Simulation summary

Within DFT-PBEsol, W on Sc's site in Al3Sc [Pm-3m] (remark: not checked against measurements) is found to have an E_f − E_f,min for W sites, Al-rich limit bounded by zero native defect formation energy of 0.00 eV, an E_f − E_f,min for W sites, Sc-rich limit bounded by zero native defect formation energy of 1.80 eV and a relative formation energy of W (most stable site = 0) at chemical potentials midway between the two limits of 0.12 eV.
Within DFT (r2SCAN), substitutional Si on an In site with added H near the amorphous Al2O3/amorphous In3GaZn2O8 interface (2.3 Å into the a-In3GaZn2O8 from interface 1) (remark: one site in one model; includes a wider rearrangement of the stack; not checked against measurements) is found to have a H dissociation energy to interstitial H 5.3 Å into a-In3GaZn2O8, E_F at the VBM of a-In3GaZn2O8 of -0.52 eV, a H dissociation energy to interstitial H 5.3 Å into a-In3GaZn2O8, E_F at mid-gap of a-In3GaZn2O8 of -0.52 eV and a H binding energy relative to interstitial H 5.3 Å into a-In3GaZn2O8, positive if bound, E_F at the CBM of a-In3GaZn2O8 of -0.52 eV.
Within scalar-relativistic CCSD(T), a neutral Be atom interacting with a neutral Mg atom in vacuum (lowest state found, E(AB) − E(A) − E(B)) (remark: not checked against measurements) is found to have a V(r = 0.6 Å) of 102.3 eV, a V(r = 0.7 Å) of 63.04 eV, a V(r = 1.5 Å) of 6.347 eV, a V(r = 1.6 Å) of 4.915 eV, a V(r = 1.8 Å) of 2.993 eV and a V(r = 2 Å) of 1.620 eV.
gaseous ZrH2Cl2 (name: dichlorodihydridozirconium) was studied in ωB97X-D3(BJ), where its Zr(center)–H(ligand) distance equals 1.833 Å, its Zr(center)–Cl(ligand) distance equals 2.316 Å, its chlorine–zirconium–chlorine angle equals 116 degrees, its θ(Cl–Zr–H) equals 108 degrees and its hydrogen–zirconium–hydrogen angle equals 109 degrees.